First-principles data

amorphous InGaZnO4 of low density (4.75 g/cm³), O atom (bonded to 2 In and 2 Zn; 2.98 Å from the defect) at an O vacancy holding two H (charge 0; as two H on metals; the missing O was bonded to 2 In, 1 Ga and 1 Zn; nearest metals Zn at 2.0 Å, Ga at 2.4 Å, In at 2.5 Å, In at 2.5 Å and Ga at 3.3 Å) / DFT (r2SCAN) (remark: such values missed their lab check; a learned potential made the glass) / quadrupole coupling C_Q of ¹⁷O 3.01 MHz / field-gradient asymmetry η 0.38